Ca$_{3}$Ni$_{3}$Ga$_{8}$ in P$\bar{1}$, Si$_{\mathrm{Ga}}$ center (7-fold site), 1 out of 16 | PET-MAD-S 1.6 (machine-learned potential) | substitution energy: 0.10 eV
chalcopyrite CdGeP2 in I-42d, Si substituting for P, 6.25% Si | LDA (remark: doubtful) | net spin moment of the cell: 0.330 μB | largest spin moment on one atom: 0.050 μB
Nb$_{3}$MoN$_{4}$ in P$\bar{6}$m2, C$_{\mathrm{N}}$ center (next to 6 Nb), 1 out of 16 | MS1 (remark: doubtful: it includes the strain energy of another functional's geometry) | substitution energy: 1.00 eV
GeSbSe in C2/m, freestanding sheet, layer count 2 | r2SCAN+D3(BJ) | ionization potential: 4.74 eV
Pd7ZnAs2Te2 in I4/mmm, neutral Te-on-As antisite, 24-atom cell | MS-B86bl | density of states within about 0.4 eV of the Fermi level: 0.399 states/eV per atom
PbGe4O9 in C2, Al substituting for Ge (site 3 of 3), 1 in 8 | r²SCAN | lattice constant a: 7.331 Å | lattice constant b: 11.24 Å | lattice constant c: 4.706 Å | mean distance from the doped site to its 4 nearest neighbours: 1.760 Å | change in volume per atom: -1.806 %
Sb$_{2}$AsS$_{2}$ in C2/m, Ru$_{\mathrm{Sb}}$ center (3-fold site), 1 out of 12 | LDA (remark: doubtful: it includes the strain energy of another functional's geometry) | substitution energy: 1.60 eV
LaCo in P63/mmc, Ir substituting for Co, 1 in 16 | PBEsol+DMFT | largest lasting moment of a d shell in the paramagnet: 0.504 μB | largest instantaneous moment of a d shell: 1.483 μB
Ag$_{2}$InSe$_{2}$S in Cc, (010) surface plane, 12.5 Å thick layer | HSE | density of states within about 0.2 eV of the Fermi level: 0.469 states/eV per atom
FeAl$_{3}$Si$_{2}$ in Pbcn, Ga$_{\mathrm{Si}}$ center, 1 out of 8 | HSE | density of states within about 0.4 eV of the Fermi level: 0.196 states/eV per atom
Ta$_{2}$Ru$_{3}$Al in P4/mmm, (101) surface plane, 11.8 Å thick layer | r2SCAN+SOC | density of states within about 0.2 eV of the Fermi level: 0.496 states/eV per atom
Cu2O3 in Fdd2, (110) surface, 7.5 Å film | r²SCAN | work function: 5.53 eV
Na$_{2}$MgSnSe$_{4}$ in I$\bar{4}$, (100) surface plane, 13.8 Å thick layer | HISS (remark: doubtful: it includes the strain energy of another functional's geometry) | surface energy: 0.34 J/m2
ScBr$_{2}$I in C2/m, freestanding sheet, layer count 1 | HSE06+D3 | electron affinity: 3.63 eV
TiTaRuAl$_{5}$ in P4/mmm, Ta$_{\mathrm{Al}}^{×}$ center (next to 8 Al and 4 Ta), 32-atom supercell | mBEEF | density of states within about 0.4 eV of the Fermi level: 0.613 states/eV per atom
BaPdGe$_{3}$ in I4mm, (100) surface plane, 9.1 Å thick layer | HSE12s | work function: 3.73 eV
V$_{5}$Se$_{2}$S$_{2}$ in C2/m, (001) surface plane, 19.3 Å thick layer | PET-OMat-S (machine-learned potential) | surface energy: 0.49 J/m2
Sc$_{5}$PtNi$_{4}$ in P4/mmm, (110) surface plane, 8.9 Å thick layer | HISS (remark: doubtful: it includes the strain energy of another functional's geometry) | surface energy: 1.35 J/m2
HfNi$_{6}$Si$_{4}$ in P$\bar{6}$m2, H$_{\mathrm{i}}^{×}$ center, 33-site supercell, all Δμ = 0 relative to the elemental phases | GGA-PBEsol | formation energy: 0.49 eV
In$_{3}$GaSbAs$_{3}$ in Pm | LDA (remark: doubtful: the cell and its end members may not have kept one structure) | energy of mixing from In3GaAs4 and In3GaSb4 in the Amm2 structure: 11.10 meV/atom
stannite-type Cu$_{2}$HgGeS$_{4}$ | TASK | median energy of the optical transitions: 4.790 eV
Hf$_{2}$NbVN$_{4}$ in Cm, (010) surface plane, 7.8 Å thick layer | GGA-PBEsol | work function: 3.67 eV
CoNi$_{3}$Cu$_{4}$ in P4mm, Li$_{\mathrm{Cu}}$ center (site 2 of 3), 1 out of 16 | GGA-PBEsol | substitution energy: -0.07 eV
Mg4Zn2CoNiF16 in P-1 | HSE | magnetic moment: 0.21 μB/atom